{"compound": "MgAuIn", "space_group": "P-62m", "method": "r2SCAN, for the best-conducting or the mean polarisation", "energy of the lowest plasmon for the best-conducting or the mean polarisation [eV]": 10.32}
{"compound": "Th3TlC", "space_group": "Pm-3m", "method": "r2SCAN, for the best-conducting or the mean polarisation", "energy of the lowest plasmon for the best-conducting or the mean polarisation [eV]": 13.44}
{"compound": "YHCl", "space_group": "P4/nmm", "method": "r2SCAN+rVV10, for the best-conducting or the mean polarisation", "energy of the lowest plasmon for the best-conducting or the mean polarisation [eV]": 2.59}
{"compound": "Li6NiZn2Si3", "space_group": "Cc", "method": "r2SCAN, for the best-conducting or the mean polarisation", "energy of the lowest plasmon for the best-conducting or the mean polarisation [eV]": 1.76}
{"compound": "Hg3Ge", "space_group": "R-3m", "method": "r2SCAN+rVV10, for the best-conducting or the mean polarisation", "energy of the lowest plasmon for the best-conducting or the mean polarisation [eV]": 10.83}
{"compound": "Y2HS2", "space_group": "P63/mmc", "method": "r2SCAN+rVV10, for the best-conducting or the mean polarisation", "energy of the lowest plasmon for the best-conducting or the mean polarisation [eV]": 18.21}
{"compound": "Li2Ag2Sn", "space_group": "R-3m", "method": "r2SCAN, for the best-conducting or the mean polarisation", "energy of the lowest plasmon for the best-conducting or the mean polarisation [eV]": 10.10}
{"compound": "Zr2NCl2", "space_group": "P-3m1", "method": "r2SCAN, for the best-conducting or the mean polarisation", "energy of the lowest plasmon for the best-conducting or the mean polarisation [eV]": 11.52}
{"compound": "BaBi2Sb", "space_group": "P4/mmm", "system": "wavelength: 633, thickness: 10", "method": "PBEsol, for the best-conducting or the mean polarisation", "energy of the lowest plasmon for the best-conducting or the mean polarisation [eV]": 10.76}
{"compound": "Sr3Pd3GeP2", "space_group": "P-6m2", "method": "r2SCAN+rVV10, for the best-conducting or the mean polarisation", "energy of the lowest plasmon for the best-conducting or the mean polarisation [eV]": 13.04}
{"compound": "LiNbPd2", "space_group": "Fm-3m", "method": "r2SCAN, for the best-conducting or the mean polarisation", "remark": "above a zero of ε1 at 1.75 eV that is too damped to count", "energy of the lowest plasmon for the best-conducting or the mean polarisation [eV]": 10.66}
{"compound": "Ti3Te", "space_group": "Pm-3n", "method": "r2SCAN+rVV10, for the best-conducting or the mean polarisation", "energy of the lowest plasmon for the best-conducting or the mean polarisation [eV]": 19.33}
{"compound": "CaHf2Se4", "space_group": "P2/m", "method": "r2SCAN+rVV10, for the best-conducting or the mean polarisation", "energy of the lowest plasmon for the best-conducting or the mean polarisation [eV]": 1.74}
{"compound": "PbSnTe4", "space_group": "P3m1", "method": "r2SCAN+rVV10, for the best-conducting or the mean polarisation", "remark": "above a zero of ε1 at 5.92 eV that is too damped to count", "energy of the lowest plasmon for the best-conducting or the mean polarisation [eV]": 15.98}
{"compound": "ScRh6Ir", "space_group": "Fm-3m", "method": "r2SCAN, for the best-conducting or the mean polarisation", "energy of the lowest plasmon for the best-conducting or the mean polarisation [eV]": 9.69}
{"compound": "Sr2Rh5B4", "space_group": "Fmmm", "method": "r2SCAN, for the best-conducting or the mean polarisation", "remark": "above a zero of ε1 at 0.84 eV that is too damped to count", "energy of the lowest plasmon for the best-conducting or the mean polarisation [eV]": 12.97}